compound, symmetry, system, functional, remark, result
Si, Fd-3m, "Nb on Si's site at the perfect screw dislocation, Burgers vector 1/2⟨110⟩, line along ⟨110⟩, core structure: glide set, reconstructed with a double period, one defect per 15.4 Å of line", r2SCAN meta-GGA, this method missed its lab check, "dislocation binding energy for a Fermi level 0.21 eV above the valence band maximum, positive if attractive 1.72 eV; dislocation binding energy for a Fermi level 0.57 eV above the valence band maximum, positive if attractive 1.54 eV"
gallium mononitride (GaN), #186, "Se replacing N at a screw-type threading dislocation with a c-type Burgers vector, screw dislocation, b = [0001], line parallel to b, lowest-energy core configuration found, 1 defect per 10.4 Å of dislocation length", r2SCAN meta-GGA, this method missed its lab check in Si, "segregation energy to the dislocation for charge state +1, sign chosen so that positive means attraction 2.17 eV"
gallium(III) antimonide (GaSb), #216, "substitutional C on the Sb site at the Ga-core 90° Shockley partial, Burgers vector 1/6⟨112⟩, line along ⟨110⟩, glide plane (111), core structure: glide set, with the double-period reconstruction, one defect per 17.3 Å of line", HSE06 on r2SCAN geometries, "the same calculation in r2SCAN missed its lab check in Si; includes the potential of a charged line, which depends on the cell; an electronic state is unsure", "dislocation binding energy for a Fermi level 0.1 eV above the valence band maximum, positive if attractive 0.71 eV; dislocation binding energy for a Fermi level 0.68 eV above the valence band maximum, positive if attractive 0.21 eV"
gallium monoarsenide (GaAs), #216, "substitutional Se on the As site at the Ga-core 30° Shockley partial, Burgers vector 1/6⟨112⟩, line along ⟨110⟩, glide plane (111), core structure: glide set, with its core atoms paired along the line, one defect per 16.0 Å of line", dielectric-dependent r2SCAN hybrid on r2SCAN geometries, "the same calculation in r2SCAN missed its lab check in Si; includes the potential of a charged line, which depends on the cell", "segregation energy to the dislocation for charge state +1, sign chosen so that positive means attraction 0.36 eV"
aluminium arsenide (AlAs), #216, "substitutional O on the As site at the As-core 30° Shockley partial, Burgers vector 1/6⟨112⟩, line along ⟨110⟩, glide plane (111), core structure: glide set, with its core atoms paired along the line, one defect per 16.1 Å of line", dielectric-dependent r2SCAN hybrid on r2SCAN geometries, "the same calculation in r2SCAN missed its lab check in Si; includes the potential of a charged line, which depends on the cell", "binding energy to the dislocation (positive = attractive) for a mid-gap Fermi level, charge state -1 at the core and +1 in the bulk 2.22 eV"
carborundum (SiC), #216, "C-site B impurity at the Lomer edge dislocation with Si core, Burgers vector 1/2⟨110⟩, line along ⟨110⟩, glide plane (001), core structure: 5/7 ring, one defect per 12.3 Å of line", HSE06 on r2SCAN geometries, the same calculation in r2SCAN missed its lab check in Si; the crystal between the cell's cores is strongly sheared, "segregation energy to the dislocation for charge state -1, sign chosen so that positive means attraction 1.67 eV; segregation energy to the dislocation for charge state +1, sign chosen so that positive means attraction 2.32 eV; segregation energy to the dislocation for charge state 0, sign chosen so that positive means attraction 2.02 eV"
cadmium(II) telluride (CdTe), #216, "substitutional In on the Cd site at the Te-core 30° Shockley partial, b = (1/6)⟨112⟩, line along ⟨110⟩, gliding on (111), most stable core structure found, 18.5 Å of dislocation line per defect", r2SCAN meta-GGA, "this method missed its lab check in Si; includes the potential of a charged line, which depends on the cell", "segregation energy to the dislocation for charge state +1, sign chosen so that positive means attraction 0.49 eV"
aluminium (Al), #225, "Al-site Os impurity at the edge dislocation (b = 1/2⟨110⟩), 1/2⟨110⟩(111) slip system, dislocation line along ⟨112⟩, one defect every 9.8 Å along the dislocation", RPBE on PBEsol geometries, the same calculation in r2SCAN missed its lab check, "E_b to the dislocation, positive if attractive 0.22 eV"
Ge, Fd-3m, "In on Ge's site at the 30° Shockley partial, Burgers vector 1/6⟨112⟩, line along ⟨110⟩, glide plane (111), core structure: glide set, with its core atoms paired along the line, one defect per 16.1 Å of line", dielectric-dependent r2SCAN hybrid on r2SCAN geometries, the same calculation in r2SCAN missed its lab check in Si; an electronic state is unsure, "segregation energy to the dislocation for charge state -1, sign chosen so that positive means attraction 0.43 eV"
zinc monosulfide (ZnS), #216, "substitutional Li on the Zn site at the S-core 30° Shockley partial, Burgers vector 1/6⟨112⟩, line along ⟨110⟩, glide plane (111), core structure: glide set, unreconstructed, one defect per 15.2 Å of line", r2SCAN meta-GGA, "this method missed its lab check in Si; the clean core has a lower form, which was corrected for; includes the potential of a charged line, which depends on the cell", "dislocation binding energy for a Fermi level 0.99 eV above the valence band maximum, positive if attractive 0.42 eV; dislocation binding energy for a Fermi level 2.47 eV above the valence band maximum, positive if attractive -0.17 eV"
gallium monophosphide (GaP), #216, "Ga-site Zn impurity at the Lomer edge dislocation with P core, Burgers vector 1/2⟨110⟩, line along ⟨110⟩, glide plane (001), core structure: 5/7 ring, one defect per 15.4 Å of line", HSE06 on r2SCAN geometries, "the same calculation in r2SCAN missed its lab check in Si; includes the potential of a charged line, which depends on the cell; the crystal between the cell's cores is strongly sheared", "segregation energy to the dislocation for charge state -1, sign chosen so that positive means attraction 0.84 eV"
indium monophosphide (InP), #216, "substitutional Bi on the P site at the In-core 30° Shockley partial, Burgers vector 1/6⟨112⟩, line along ⟨110⟩, glide plane (111), core structure: glide set, with its core atoms paired along the line, one defect per 16.7 Å of line", HSE06 on r2SCAN geometries, the same calculation in r2SCAN missed its lab check in Si, "dislocation binding energy for a Fermi level 0.83 eV above the valence band maximum, positive if attractive 0.44 eV; dislocation binding energy for a Fermi level 1.33 eV above the valence band maximum, positive if attractive 0.43 eV"
molybdenum (Mo), #229, "Pt replacing Mo at a ⟨100⟩ dislocation of edge character, b = ⟨100⟩, ξ ∥ ⟨011⟩, (011) glide plane, defect repeated periodically every 8.9 Å along the line", r2SCAN on PBEsol geometries, this method missed its lab check in other metals, "E_b to the dislocation, positive if attractive 1.48 eV"
carbon (C), #227, "interstitial sodium atom at a 30° Shockley partial dislocation, Burgers vector 1/6⟨112⟩, line along ⟨110⟩, glide plane (111), core structure: glide set, with its core atoms paired along the line, one defect per 10.1 Å of line", r2SCAN meta-GGA, this method missed its lab check in Si, "dislocation binding energy for a Fermi level 0.07 eV above the valence band maximum, positive if attractive 9.10 eV; dislocation binding energy for a Fermi level 4.16 eV above the valence band maximum, positive if attractive 9.62 eV"
Nb, Im-3m, "interstitial Cl at the 1/2⟨111⟩ screw dislocation, Burgers vector 1/2⟨111⟩, line along ⟨111⟩, one defect per 8.5 Å of line", r2SCAN on PBEsol geometries, this method missed its lab check in other metals, "E_b to the dislocation, positive if attractive 0.29 eV"
gold (Au), #225, "antimony replacing gold at the 60-degree (1/2)⟨110⟩ dislocation, 1/2⟨110⟩(111) slip system, dislocation line along ⟨110⟩, one defect every 8.7 Å along the dislocation", r2SCAN on PBEsol geometries, this method missed its lab check in other metals, "E_b to the dislocation, positive if attractive 0.29 eV"